Computed values

compound; case; method; remark; result
NH on α-cristobalite SiO2(101) with 4.9 single silanols per nm²; adsorbed without dissociation, 0.61/nm²; rev-vdW-DF2//r2SCAN+rVV10; "the same calculation in r2SCAN+rVV10 missed its lab check; at best metastable, as a reacted form is lower in r2SCAN+rVV10"; electronic adsorption energy ΔE_ads, exothermic negative -0.34 eV
EtOH adsorbed on amorphous HfO2 with 6.7 F per nm²; adsorbed without dissociation, 0.84/nm²; rev-vdW-DF2//r2SCAN+rVV10; "not checked against measurements; one small patch, and a learned potential made the glass; the surface is metastable, as it has a lower form; a bond of the surface opens"; electronic adsorption energy ΔE_ads, exothermic negative -1.41 eV
Hf(OiPr)4 adsorbed on 4H-SiC(0001), with one OH on each top Si atom; adsorbed without dissociation, 0.56/nm²; RPBE-D3//r2SCAN+rVV10; "not checked against measurements; an idealized termination; counts from the monomer, though the vapour can be largely dimers"; electronic adsorption energy ΔE_ads, exothermic negative -0.86 eV
RuCp2 adsorbed on bare cubic TaN(100), distorted; adsorbed without dissociation, 0.65/nm²; RPA@PBEsol//r2SCAN+rVV10; "not checked against measurements; the thin slab distorts; the surface is metastable, as it has a lower form"; electronic adsorption energy ΔE_ads, exothermic negative -0.66 eV
Me2S2 adsorbed on hydroxylated α-Al2O3(0001), with 15.3 bridging OH per nm²; adsorbed without dissociation, 0.73/nm²; rev-vdW-DF2//r2SCAN+rVV10; not checked against measurements; electronic adsorption energy ΔE_ads, exothermic negative -0.53 eV
CH3NH2 adspecies on the Si termination of TaSi2(10-12); -; optB88-vdW//rev-vdW-DF2; the same calculation in rev-vdW-DF2 missed its lab check; "adsorbate binding energy (negative = attractive) -1.04 eV; formation energy relative to CH4(g), NH3(g) and H2(g) -0.02 eV"
N2 on a Si(100)-(2×1) slab whose dimer atoms each carry one Cl; adsorbed without dissociation, 0.85/nm²; ωB97M-V//r2SCAN+rVV10; not checked against measurements; electronic adsorption energy ΔE_ads, exothermic negative -0.10 eV
Hf(NMe2)4 adsorbed on hydroxylated monoclinic ZrO2(-111), with 4.5 bridging OH per nm²; coverage 0.75 per nm², intact; RPA+rSE@PBEsol//r2SCAN+rVV10; "not checked against measurements; a bond of the surface opens"; electronic adsorption energy ΔE_ads, exothermic negative -3.11 eV
H2O adsorbed on fluorinated rutile TiO2(110), with 5.2 terminal F and 5.2 bridging F per nm²; coverage 0.87 per nm², intact; rev-vdW-DF2//r2SCAN+rVV10; "not checked against measurements; depends on the slab's thickness; the surface is metastable, as it has a lower form"; electronic adsorption energy ΔE_ads, exothermic negative -0.40 eV
WOCl4 on Ir(111) with one fcc-hollow O per four surface Ir atoms in a (2×2) arrangement; adsorbed without dissociation, 0.98/nm²; r2SCAN+rVV10; "not checked against measurements; partly dissociated, with a bond stretched by over 18%; at best metastable, as a reacted form is lower in r2SCAN+rVV10; a bond of the surface opens"; electronic adsorption energy ΔE_ads, exothermic negative -2.70 eV
Cu(Me-amd) adsorbed on Cu(111); Me-amd: N,N'-dimethylacetamidinate; optB88-vdW//rev-vdW-DF2; the same calculation in rev-vdW-DF2 missed its lab check; "adsorbate binding energy (negative = attractive) -3.09 eV; formation energy (reference phases: Cu(s), CH4(g), NH3(g), H2(g)) 4.30 eV"
adsorbed CF2O on Rh(111); -; optB88-vdW//rev-vdW-DF2; the same calculation in rev-vdW-DF2 missed its lab check; "adsorbate binding energy (negative = attractive) -0.61 eV; formation energy referenced to gas-phase H2O, CH4, HF and H2 2.07 eV"